DFT results

Formula  Space group  System  Functional  D(E) averaged from about 0.2 eV below to about 0.2 eV above E_F [states/eV per atom]  Mean magnitude of the group velocity on the Fermi surface [10⁵ m/s]
AlRh₂Ti  Fm3̄m, #225  on the lattice of TiCo2Al  rVV10  0.733  2.953